First-principles data

Within r2SCAN, tetragonal Zr2Ni2InSb (001) (I-42d) (top layer a half-occupied layer of Ni, then Zr2InSb) is found to have a shift of the outer Ni atoms toward the vacuum, relative to the slab midplane of -0.28 Å.
The (101) surface of tetragonal Fe3B (I-4) (ending in half a plane of Fe over B) was studied in r2SCAN, where its WF equals 4.25 eV.
orthorhombic ScGe3 (010) (Cmcm) (top layer 2 Ge, then Sc) was studied in r2SCAN, where its azimuthally averaged tensile surface stress equals 1.7 N/m.
InICl2 (P-1) was studied in r2SCAN+rVV10, where its depth of the monolayer valence band maximum below the vacuum level equals 7.35 eV, its monolayer electron affinity χ equals 4.08 eV, its monolayer thickness between outermost atomic centers equals 3.47 Å, its repeat distance per layer in the bulk equals 6.48 Å and its nearest atom-pair distance across the interlayer gap equals 3.86 Å.
A gallium-on-selenium antisite defect (Ga_Se) in chalcopyrite AgGaSe2 was studied in r2SCAN+rVV10 with HSE06 band edges (remark: further charges may be stable), where its number of singly occupied orbitals in the +3 charge state equals 0.00, its number of singly occupied orbitals in the +1 charge state equals 0.00, its number of singly occupied orbitals in the 0 charge state equals 1 and its number of singly occupied orbitals in the -1 charge state equals 0.00.
S migration by the interstitial mechanism in WSe2 (P63/mmc) (bulk 2H, charge 0) was studied in HSE06, where its (0 0 1) in-plane migration barrier equals 0.69 eV.
A terbium-on-strontium substitution (Tb_Sr) in tetragonal SrCuTeF (P4/nmm) was studied in r2SCAN with HSE06 band edges (remark: 4f levels left out), where its (0/+) level relative to the valence band maximum equals 1.62 eV, its (0/+) level's depth below the conduction band minimum equals 0.92 eV, its (-/0) level relative to the valence band maximum equals 1.99 eV and its (-/0) level's depth below the conduction band minimum equals 0.56 eV.
Sb on Se's site in Rb4Th2(P2Se6)3 (P-1) (site 2i at 0.11 0.27 0.83) was studied in r2SCAN+rVV10 with HSE06 band edges, where its photoluminescence linewidth at 300 K for recombination of a valence-band hole with the defect in charge state -1 equals 0.32 eV.
Within r2SCAN with HSE06 band edges, a vacant zinc site (Va_Zn) in 6H-ZnS (2b site (1/3, 2/3, 0.83)) (remark: further charges may be stable) is found to have an emission linewidth at 300 K for electron capture by the -1 charge state of 0.35 eV.
Within r2SCAN, weberite-type La3TaO7 (001) (Cmcm) (top layer 2 O, then LaTa, from the bulk band edges) is found to have an ionisation energy of 6.09 eV.
Interstitial H in RbLiMoO4 (Cc) (in the growth that favours it most) was studied in r2SCAN with HSE06 band edges, where its formation energy (E_F = E_g/2) equals 1.00 eV.
hexagonal Zr6RhBi2 (10-10) (P-62m) (top layer Zr, then Bi) was studied in r2SCAN, where its shift of the outer Zr atoms toward the vacuum, relative to the slab midplane equals -0.37 Å.